DFT results

RuAgCu (P3m1, trigonal)
functional: RPBE
remark: doubtful
average v_F: 3.763 10⁵ m/s

Hf2Au (I4/mmm, tetragonal), under biaxial strain of +1.5% in the (001) plane, other dimensions fixed
functional: PET-MAD-S 1.6 (machine-learned potential)
E(ε) − E(0): 6.817 meV/atom
avg. in-plane stress (+ = tension): 3.512 GPa

Pd8In3Sb (P-6m2, hexagonal)
functional: MACE-MPA-0 (machine-learned potential)
VRH shear modulus G: 21.84 GPa
E_Hill: 61.80 GPa
C11: 174.3 GPa
C12: 137.6 GPa
C13: 69.13 GPa
C33: 192.0 GPa

LaAgO2 (P-6m2, hexagonal), (0001) in-plane biaxial strain of -4.5%
functional: PBEsol+D3
remark: doubtful: it includes the strain energy of another functional's geometry
E(ε) − E(0): -0.691 meV/atom

ScPb2SbO6 (Imm2, orthorhombic), (100) in-plane biaxial strain of -2.4%
functional: GLLB-SC
hole effective mass m_h* harmonically averaged over directions: 0.735 m₀

Cd4PTe2Br (Pmm2, orthorhombic), ε_[100] = +0.8%, uniaxial
functional: GLLB-SC
computed E_g: 0.94 eV

Hg3ZnCdSeTe4 (Cm, monoclinic), (010) in-plane biaxial strain of +2.4%
functional: DFT-r2SCAN
E(ε) − E(0): 8.284 meV/atom
avg. in-plane stress (+ = tension): 1.688 GPa

ScGaN2 (P3m1, trigonal)
functional: DFT-PBEsol
C33: 217.1 GPa
C44: 54.56 GPa
Poisson's ratio (Voigt–Reuss–Hill average): 0.331
longitudinal sound speed in the polycrystalline material: 7.209 km/s
speed of sound (shear waves, polycrystal): 3.627 km/s
θ_D^el: 518.3 K